Simulation summary

PET-MAD-S 1.6 (machine-learned potential) gives InN (F-43m) (-1% uniaxial strain along [110]) an elastic strain energy of 0.801 meV/atom and a uniaxial stress (+ tensile, − compressive) of -1.570 GPa.
PBEsol+D3 predicts that InAl3Sb4 (Pmm2) (-0.8% uniaxial strain along [100]) has an elastic strain energy of 0.441 meV/atom and a uniaxial stress (+ tensile, − compressive) of -0.602 GPa.
r2SCAN gives MgBe₂SeS₂ (Cc, monoclinic) (+2.4% uniaxial strain along [001]) an elastic strain energy of 3.268 meV/atom and a uniaxial stress (+ tensile, − compressive) of 2.446 GPa.
LDA gives monoclinic AlNbO4 (C2/m) (+2% biaxial strain in the (001) plane) an elastic strain energy of 11.23 meV/atom and a mean in-plane normal stress in the tension-positive convention of 7.479 GPa.
rev-vdW-DF2 gives CaO (+1.6% uniaxial strain along [110], other dimensions held) an elastic strain energy of 2.323 meV/atom and a uniaxial stress (+ tensile, − compressive) of 3.275 GPa.
SCAN+rVV10 predicts that In₃AlP₃As (Amm2, orthorhombic) (-2.4% biaxial strain in the (010) plane) has an elastic strain energy of 12.55 meV/atom and a mean in-plane normal stress in the tension-positive convention of -3.220 GPa.
PBEsol predicts that Cd₅ZnSSe₅ (R3, rhombohedral) (-1% biaxial strain in the (0001) plane) has an elastic strain energy of 1.537 meV/atom and a mean in-plane normal stress in the tension-positive convention of -0.936 GPa.
r2SCAN gives CdHgSTe (R3m, rhombohedral) (-3.6% biaxial strain in the (10-10) plane, other dimensions held) (remark: doubtful: two programs disagree under PBEsol) an elastic strain energy of 27.72 meV/atom.
PET-OMat-S (machine-learned potential) gives AuAlS₂ (C2/c, monoclinic) (+0.75% biaxial strain in the (001) plane) an elastic strain energy of 0.798 meV/atom and a mean in-plane normal stress in the tension-positive convention of 0.891 GPa.
r²SCAN+D3(BJ) predicts that GeAsSe (Pnna, orthorhombic) (-3% biaxial strain in the (001) plane) has an elastic strain energy of 15.72 meV/atom and a mean in-plane normal stress in the tension-positive convention of -3.422 GPa.
r2SCAN gives LuMoO4Br (P-1) (-0.8% uniaxial strain along [001]) an elastic strain energy of 0.365 meV/atom and a uniaxial stress (+ tensile, − compressive) of -0.839 GPa.
r2SCAN predicts that Sr₂Sb₂O₂S₃ (C2/m, monoclinic) (-1.2% biaxial strain in the (001) plane) has an elastic strain energy of 2.322 meV/atom and a mean in-plane normal stress in the tension-positive convention of -1.437 GPa.
BLYP gives InAl2NAs2 (Imm2) (-1.5% biaxial strain in the (100) plane) an elastic strain energy of 4.764 meV/atom and a mean in-plane normal stress in the tension-positive convention of -2.460 GPa.
PBEsol gives Al₅P₂AsSb₂ (R3m, rhombohedral) (-3% biaxial strain in the (0001) plane) an elastic strain energy of 20.29 meV/atom and a mean in-plane normal stress in the tension-positive convention of -4.381 GPa.
rVV10 predicts that NbTe2Br2 (P-1) (+1.5% biaxial strain in the (001) plane) has an elastic strain energy of 3.557 meV/atom and a mean in-plane normal stress in the tension-positive convention of 1.234 GPa.
MACE-MPA-0 (machine-learned potential) gives 8H-ZnS (+0.8% biaxial strain in the (11-20) plane) an elastic strain energy of 1.000 meV/atom and a mean in-plane normal stress in the tension-positive convention of 0.990 GPa.
r2SCAN gives Ga3Al2BAs6 (P3m1) (+1.6% biaxial strain in the (0001) plane, other dimensions held) an elastic strain energy of 6.333 meV/atom and a mean in-plane normal stress in the tension-positive convention of 2.869 GPa.
LDA gives MgZn3S2Se2 (R3m) (+1% uniaxial strain along [0001]) an elastic strain energy of 0.694 meV/atom and a uniaxial stress (+ tensile, − compressive) of 1.065 GPa.
GFN1-xTB (tight binding) gives GeSi5 (I-4m2) (-3% uniaxial strain along [110]) an elastic strain energy of 5.351 meV/atom and a uniaxial stress (+ tensile, − compressive) of -2.487 GPa.
GFN1-xTB (tight binding) gives B₅N₂P₂As (I4̄m2, tetragonal) (-3% uniaxial strain along [001]) an elastic strain energy of 9.153 meV/atom and a uniaxial stress (+ tensile, − compressive) of -9.839 GPa.
LDA gives 3R-MoS₂ (R3m, rhombohedral) (+3.6% shear strain between [1-100] and [0001]) an elastic strain energy of 1.745 meV/atom and a σ_shear of 0.965 GPa.
rVV10 gives HfZrTi₂S₈ (P3m1, trigonal) (-3% uniaxial strain along [11-20], other dimensions held) an elastic strain energy of 8.652 meV/atom and a uniaxial stress (+ tensile, − compressive) of -4.502 GPa.
PBEsol gives B1 MgTe (+3% biaxial strain in the (111) plane) an elastic strain energy of 13.68 meV/atom and a mean in-plane normal stress in the tension-positive convention of 2.730 GPa.
N12 predicts that zinc-blende CdSe (F-43m) (-3% uniaxial strain along [110]) has an elastic strain energy of 4.241 meV/atom and a uniaxial stress (+ tensile, − compressive) of -1.462 GPa.
vdW-DF2 predicts that RaSr₂Se₃ (P3̄m1, trigonal) (+2% biaxial strain in the (11-20) plane) has an elastic strain energy of 6.121 meV/atom and a mean in-plane normal stress in the tension-positive convention of 1.363 GPa.
bond-order (force field) gives ZnTe (-1% biaxial strain in the (001) plane) an elastic strain energy of 1.188 meV/atom and a mean in-plane normal stress in the tension-positive convention of -0.704 GPa.
PBEsol predicts that AgAlSe₂ (P4̄m2, tetragonal) (+2.4% biaxial strain in the (001) plane, other dimensions held) has an elastic strain energy of 9.157 meV/atom and a mean in-plane normal stress in the tension-positive convention of 2.804 GPa.
r2SCAN predicts that Cd₃ZnS₃Te (P3m1, trigonal) (+3% biaxial strain in the (0001) plane) has an elastic strain energy of 12.19 meV/atom and a mean in-plane normal stress in the tension-positive convention of 2.400 GPa.
r2SCAN predicts that CaZn₂P₂ (P3̄m1, trigonal) (+4.5% uniaxial strain along [11-20]) has an elastic strain energy of 15.91 meV/atom and a uniaxial stress (+ tensile, − compressive) of 5.766 GPa.
optPBE-vdW predicts that HfZr2TiO8 (P-42m) (+0.5% biaxial strain in the (100) plane) has an elastic strain energy of 0.597 meV/atom and a mean in-plane normal stress in the tension-positive convention of 2.002 GPa.
PBEsol predicts that CdZn₂STe₂ (I4̄m2, tetragonal) (+3% uniaxial strain along [001]) has an elastic strain energy of 2.845 meV/atom and a uniaxial stress (+ tensile, − compressive) of 1.187 GPa.
MACE-MPA-0 (machine-learned potential) gives Hf₂ZrGa₃ (Cmmm, orthorhombic) (+2.25% biaxial strain in the (001) plane) an elastic strain energy of 8.203 meV/atom and a mean in-plane normal stress in the tension-positive convention of 3.034 GPa.